A C atom (in C11H24N3Zr; bonded to 3 H and N; one of 6 alike) of reacted ZrCp(NMe2)3 (turned into C11H24N3Zr (with H from the slab, on O)) on amorphous Al2O3 bearing 7.2 OH groups per square nanometer (coverage 0.45 × 10¹⁴ cm⁻²) was studied in r2SCAN on r2SCAN+rVV10 geometries (remark: one small patch, and a learned potential made the glass; the surface is metastable, as it has a lower form; other products may be lower), where its Bader charge of C (ground state) equals 0.24 e, its Bader charge of C (with the core hole, counting its charge) equals -0.78 e, its adsorbate's gain of Bader electrons with the core hole (which overstates the charge transfer) equals 0.08 and its range of the initial-state C 1s shifts over the like atoms (highest less lowest) equals 0.53 eV.
A C atom (bonded to 3 H and C; C-C 1.48 Å) of intact adsorbed acetylacetone (enol) on fluorine-terminated anatase TiO2(101) with 5.2 terminal and 5.2 bridging F atoms per square nanometre (coverage 0.86 × 10¹⁴ cm⁻²) was studied in r2SCAN on r2SCAN+rVV10 geometries (remark: a bond of the surface opens), where its Bader charge of C (ground state) equals 0.04 e, its Bader charge of C (with the core hole, counting its charge) equals -1.12 e and its adsorbate's gain of Bader electrons with the core hole (which overstates the charge transfer) equals 0.11.
A C atom (in CH3; bonded to 3 H, and to Al of the surface) of reacted InMe3 (split into C2H6In (on Al and F) and CH3 (on Al)) on AlN(0001) with a 3:4 ratio of adsorbed F to top-layer Al (coverage 1.00 × 10¹⁴ cm⁻²) was studied in r2SCAN on r2SCAN+rVV10 geometries (remark: the slab has an unscreened polarization field; other products may be lower), where its Bader charge of C (ground state) equals -0.70 e, its Bader charge of C (with the core hole, counting its charge) equals -1.39 e and its adsorbate's gain of Bader electrons with the core hole (which overstates the charge transfer) equals 0.20.
A C atom (in C4H10Al; bonded to 3 H and C; one of 2 alike) of reacted AlEt3 (split into C4H10AlF (with F from the slab, on F) and C2H5 (on Si)) on Si(100)-(2×1), with one F on each dimer atom (coverage 0.85 per nm²) was studied in r2SCAN on r2SCAN+rVV10 geometries (remark: other products may be lower), where its Bader charge of C (ground state) equals 0.13 e, its Bader charge of C (with the core hole, counting its charge) equals -1.06 e, its adsorbate's gain of Bader electrons with the core hole (which overstates the charge transfer) equals 0.09 and its range of the initial-state C 1s shifts over the like atoms (highest less lowest) equals 0.08 eV.